At the PBEsol level, a neutral Mo-on-Si antisite (next to 3 Mo, 5 Si and 2 W) in W2MoSi6 (Fmmm) (27-atom cell) (remark: doubtful) shows an average DOS within approximately ±0.4 eV of the Fermi level of 0.336 states/eV per atom.
At the r2SCAN+rVV10 level, a neutral S interstitial in Cu2ZnSnS2Se2 (Fmm2) (32-atom cell, from the pure elements) (remark: doubtful: it includes the strain energy of another functional's geometry) shows a formation energy E<sub>f</sub> of 1.88 eV.
According to optB88-vdW, a sheet of WMoS2Se2 (Cm) (2 layers) (remark: doubtful) has a m<sub>e</sub>* of 0.56 m_e.
At the PBEsol level, the (11-20) surface of InAl2As3 (P3m1) (6.2 Å film) shows an electron affinity of 4.92 eV.
At the RPBE level, Fe substituting for Co in TiCoSb (R3m) (under -2% of biaxial strain in the (111) plane (on the ordered crystal's own axes), 12.5% Fe) shows a calculated maximum gap around the Fermi energy of 0.999 eV and a calculated occupied-unoccupied gap of 0.000 eV.
At the PBE level, a Ge substitutional on As (site 2 of 2) in MoNbAs<sub>2</sub> (P-3m1) (1 in 16) (remark: doubtful: it includes the strain energy of another functional's geometry) shows an energy of substitution of 0.39 eV.
According to r²SCAN, BaS<sub>2</sub> (C2/c) has a highest zone-center phonon frequency of the computed cell of 476.7 cm⁻¹.
According to SevenNet-l3i5 (machine-learned potential), Mg2ZnSi2GeP6 (Cm) has a polycrystalline transverse sound velocity of 2.555 km s⁻¹ and a Debye temperature from elastic constants of 307.7 K.
At the PBE level, IrCo<sub>3</sub> (Pm-3m) (remark: doubtful) shows an alloy formation energy referenced to the Fm-3m phases of iridium and cobalt of 30.20 meV/atom.
According to PBE, Hf substituting for Zr (site 2 of 2) in Zr2GeSiO8 (I-4) (1 in 4) (remark: doubtful) has an energy of substitution of -0.06 eV.
According to MACE-MPA-0 (machine-learned potential), a (110)-oriented surface of TaAlO<sub>4</sub> (I4<sub>1</sub>md) (4.6 Å film) has a surface energy of 1.02 J m⁻².
At the PBE+D3(BJ) level, a (11-20)-oriented surface of BaSi<sub>2</sub> (P6/mmm) (4.1 Å film) shows a work function φ of 3.29 eV.